{"formula": "RuGe₅₃", "sg": "F4̄3m", "xc": "r2SCAN meta-GGA", "theoretical density [g/cm3]": 5.34, "energy relative to the most stable decomposition products [meV per atom]": 39, "atomization energy per atom [eV/atom]": 3.90}
{"formula": "Hf2ZrC2", "sg": "R-3m", "xc": "r2SCAN meta-GGA", "theoretical density [g/cm3]": 10.32, "energy relative to the most stable decomposition products [meV per atom]": 46, "atomization energy per atom [eV/atom]": 7.63, "electronic DOS g(E_F) [per eV per atom]": 0.49}
{"formula": "Sc₃Hf₃N₅", "sg": "Cm", "xc": "r2SCAN meta-GGA", "theoretical density [g/cm3]": 8.89, "energy relative to the most stable decomposition products [meV per atom]": 49, "atomization energy per atom [eV/atom]": 6.95, "electronic DOS g(E_F) [per eV per atom]": 0.31}
{"formula": "Li₂ZnF₄", "sg": "P4₁22", "xc": "r2SCAN meta-GGA", "theoretical density [g/cm3]": 3.59, "energy relative to the most stable decomposition products [meV per atom]": 7, "atomization energy per atom [eV/atom]": 4.08}
{"formula": "CaLaPd₄Si₄", "sg": "P4/mmm", "xc": "r2SCAN meta-GGA", "theoretical density [g/cm3]": 6.66, "energy relative to the most stable decomposition products [meV per atom]": 3, "atomization energy per atom [eV/atom]": 4.99, "electronic DOS g(E_F) [per eV per atom]": 0.51}
{"formula": "Ti₁₆Sn₃VO₄₀", "sg": "P1", "xc": "r2SCAN meta-GGA", "theoretical density [g/cm3]": 4.69, "energy relative to the most stable decomposition products [meV per atom]": 27, "atomization energy per atom [eV/atom]": 6.43}
{"formula": "Sc₂OsSn", "sg": "P2₁/m", "xc": "r²SCAN+rVV10", "theoretical density [g/cm3]": 8.58, "atomization energy per atom [eV/atom]": 5.63, "electronic DOS g(E_F) [per eV per atom]": 0.689}
{"formula": "La₁₇Sn₆MoO₃₆", "sg": "P1", "xc": "r2SCAN meta-GGA", "theoretical density [g/cm3]": 6.03, "energy relative to the most stable decomposition products [meV per atom]": 140, "atomization energy per atom [eV/atom]": 6.27}
{"formula": "Ag₂BeSnTe₄", "sg": "I4̄2m", "xc": "r2SCAN meta-GGA", "theoretical density [g/cm3]": 5.84, "energy relative to the most stable decomposition products [meV per atom]": 33, "atomization energy per atom [eV/atom]": 2.94}
{"formula": "CaZr₃N₄", "sg": "I4/mmm", "xc": "r²SCAN+rVV10", "theoretical density [g/cm3]": 6.22, "energy relative to the most stable decomposition products [meV per atom]": 47, "atomization energy per atom [eV/atom]": 6.81, "electronic DOS g(E_F) [per eV per atom]": 0.25}
{"formula": "Mn₃In₂Cl₈", "sg": "R3̄m", "xc": "r²SCAN+U+rVV10", "theoretical density [g/cm3]": 3.18, "energy relative to the most stable decomposition products [meV per atom]": 41}
{"formula": "chromic arsenate", "sg": "I4₁md", "xc": "r²SCAN+U", "theoretical density [g/cm3]": 5.51, "energy relative to the most stable decomposition products [meV per atom]": 26}
{"formula": "TlNi₃Se₃", "sg": "R3̄", "xc": "r2SCAN meta-GGA", "theoretical density [g/cm3]": 6.98, "energy relative to the most stable decomposition products [meV per atom]": 46, "atomization energy per atom [eV/atom]": 3.67, "electronic DOS g(E_F) [per eV per atom]": 0.57}
{"formula": "ThHf5N6", "sg": "C2/m", "xc": "r2SCAN meta-GGA", "theoretical density [g/cm3]": 13.37, "energy relative to the most stable decomposition products [meV per atom]": 131, "atomization energy per atom [eV/atom]": 7.35, "electronic DOS g(E_F) [per eV per atom]": 0.32}
{"formula": "Ga2Sb2Te5", "sg": "P-3m1", "xc": "rev-vdW-DF2", "theoretical density [g/cm3]": 6.34, "energy relative to the most stable decomposition products [meV per atom]": 77, "electronic DOS g(E_F) [per eV per atom]": 0.39}
{"formula": "ZnGaSbTe", "sg": "Pmn2₁", "xc": "r²SCAN+rVV10", "theoretical density [g/cm3]": 5.63, "energy relative to the most stable decomposition products [meV per atom]": 25, "atomization energy per atom [eV/atom]": 2.85}
{"formula": "Ca₂CrO₄", "sg": "Pbca", "xc": "r²SCAN+U", "theoretical density [g/cm3]": 3.96, "energy relative to the most stable decomposition products [meV per atom]": 29}
{"formula": "Ho₂NiMnO₆", "sg": "P2₁/c", "xc": "r²SCAN+U", "theoretical density [g/cm3]": 8.37, "energy relative to the most stable decomposition products [meV per atom]": -35}
{"formula": "Sr7CoTi6Ir2O24", "sg": "P1", "xc": "HSE06 hybrid DFT", "theoretical density [g/cm3]": 6.04, "energy relative to the most stable decomposition products [meV per atom]": 44}
{"formula": "CdZn₂O₃", "sg": "Cmc2₁", "xc": "r²SCAN+rVV10", "theoretical density [g/cm3]": 6.21, "energy relative to the most stable decomposition products [meV per atom]": 35, "atomization energy per atom [eV/atom]": 3.72}
{"formula": "Sr₄Hf₃O₁₀", "sg": "I4/mmm", "xc": "r2SCAN meta-GGA", "theoretical density [g/cm3]": 7.06, "energy relative to the most stable decomposition products [meV per atom]": 29, "atomization energy per atom [eV/atom]": 6.77}
{"formula": "vacancy-ordered double perovskite caesium zirconium chloride", "xc": "r²SCAN+rVV10", "theoretical density [g/cm3]": 3.45, "energy relative to the most stable decomposition products [meV per atom]": -161, "atomization energy per atom [eV/atom]": 4.11, "observed": "density = 3.33 g/cm³ (cubic)"}
{"formula": "MgSb₂Te₄", "sg": "R3̄m", "xc": "r²SCAN+rVV10", "theoretical density [g/cm3]": 5.92, "energy relative to the most stable decomposition products [meV per atom]": 14, "atomization energy per atom [eV/atom]": 2.86}
{"formula": "Sr₂MgTi₃O₉", "sg": "P4/mmm", "xc": "r²SCAN+rVV10", "theoretical density [g/cm3]": 4.67, "energy relative to the most stable decomposition products [meV per atom]": 167, "atomization energy per atom [eV/atom]": 6.34}
{"formula": "CaPb15Te16", "sg": "Im-3m", "xc": "HSEsol", "theoretical density [g/cm3]": 8.08, "energy relative to the most stable decomposition products [meV per atom]": 5}
{"formula": "BiAl2Se4", "sg": "P4/nnc", "xc": "r2SCAN meta-GGA", "theoretical density [g/cm3]": 4.91, "energy relative to the most stable decomposition products [meV per atom]": -48, "atomization energy per atom [eV/atom]": 3.67}
{"formula": "KLaSiO₄", "sg": "P2₁/c", "case": "treated as non-magnetic", "xc": "r2SCAN meta-GGA", "theoretical density [g/cm3]": 4.61, "atomization energy per atom [eV/atom]": 6.17}
{"formula": "HgNi₃O₆", "sg": "C2/m", "xc": "r2SCAN meta-GGA", "theoretical density [g/cm3]": 6.42, "atomization energy per atom [eV/atom]": 4.03, "electronic DOS g(E_F) [per eV per atom]": 0.34}
{"formula": "Zn₅Al₂S₈", "sg": "C2", "xc": "r2SCAN meta-GGA", "theoretical density [g/cm3]": 3.50, "energy relative to the most stable decomposition products [meV per atom]": 22, "atomization energy per atom [eV/atom]": 3.61}
{"formula": "TbNbRu₂", "sg": "P4/mmm", "xc": "r2SCAN meta-GGA", "theoretical density [g/cm3]": 10.69, "energy relative to the most stable decomposition products [meV per atom]": -54, "electronic DOS g(E_F) [per eV per atom]": 0.46}
{"formula": "Cd₁₅Be₈RuO₂₄", "sg": "P1", "xc": "r²SCANh", "theoretical density [g/cm3]": 6.50, "energy relative to the most stable decomposition products [meV per atom]": 127}
{"formula": "zinc-blende CdSe", "sg": "F-43m", "xc": "r2SCAN meta-GGA", "theoretical density [g/cm3]": 5.51, "energy relative to the most stable decomposition products [meV per atom]": -415, "atomization energy per atom [eV/atom]": 2.56, "observed": "density = 5.66 g/cm³ (zinc blende); CdSe (P63mc): cohesive energy = 484 kJ/mol (heats of formation)"}